DFT results

We ran MACE-MPA-0 (machine-learned potential) on silicon-site arsenic (6-fold site) in monoclinic Yb₃Cu₄Si₄ [C2/m] (1 out of 12) and found that its substitutional energy is -0.79 eV. When V2CoNi2Si4 [P3m1] is calculated with DFT-PBEsol, the cell length a is 3.765 Å and the c-axis lattice parameter is 9.689 Å. When VWGeSi3 [P4mm] is calculated with DFT-r2SCAN, the cell length a is 3.198 Å and the c-axis lattice parameter is 7.877 Å. We ran DFT-PBEsol on an orthorhombic Y₂Rh₂Zn(100) slab [Immm] (10.2 Å thick) (remark: doubtful) and found that its N(E) within ~0.2 eV of E_F is 0.546 states/eV per atom. We ran DFT-HSE06 on a tetragonal Zr₂AuAg(110) slab [P4mm] (4.9 Å thick) and found that its computed band gap is 0.00 eV. We ran DFT-HSE06 on aluminum-site gallium (12-fold site) in tetragonal CoAl₄ [I4/mmm] (1 out of 36) and found that its N(E) within ~0.4 eV of E_F is 0.324 states/eV per atom. We ran PBE0 on triclinic ReGe₅N₆O₃ [P1] (long dopant–dopant distance) (remark: doubtful: it includes the strain energy of another functional's geometry) and found that its pair interaction energy (negative = attractive) is -0.068 eV. When selenium-site bismuth in cubic ordered Mg₀.₂₅Cd₀.₇₅Se [P-43m] (1 out of 16) is calculated with vdW-DF-C09 (remark: doubtful: it includes the strain energy of another functional's geometry), the substitutional energy is 3.06 eV. We ran DFT-r2SCAN on the (11-20) surface of Ca3N2 [P-3m1] (5.8 Å film) and found that its VBM depth below vacuum is 2.97 eV. When trigonal Nb₃Si₅C₈ [P3m1] is calculated with PET-MAD-S 1.6 (machine-learned potential), the elastic tensor component C44 is 68.53 GPa and the polycrystalline Poisson's ratio ν (Hill average) is 0.285. When tetragonal AgFe₂GaTe₄ [I-42m] is calculated with r2SCANh, the computed maximum gap around the Fermi energy is 1.605 eV, the computed E_gap (HOMO-LUMO) is 1.605 eV and the maximum spin magnetic moment on a single atom is 3.511 μ_B. We ran DFT-HSE06 on an orthorhombic SrAg₂GeS₄(001) slab [I222] (11.4 Å thick) and found that its computed smallest direct gap is 2.083 eV. When rhombohedral GeSi₃C [R-3m] is calculated with PET-OMat-S (machine-learned potential) (remark: without LO-TO splitting), the top zone-centre optical mode is 858 cm-1. When Cr2Mn3Al [P4/mmm] is calculated with DFT (LDA), the N(E) within ~0.4 eV of E_F is 0.922 states/eV per atom. When scandium-site arsenic in cubic Sc₄C₃ [I-43d] (1 out of 16) is calculated with PET-OMat-S (machine-learned potential), the substitutional energy is 2.25 eV. When indium-site mercury in monoclinic InGaAlN₃ [Cc] (1 out of 6) is calculated with DFT-r2SCAN, the cell length a is 9.877 Å, the cell parameter along the b axis is 5.689 Å, the c-axis lattice parameter is 5.263 Å, the ⟨d⟩ from the doped site to its 4 NNs is 2.297 Å and the change in average atomic volume is 0.714 %.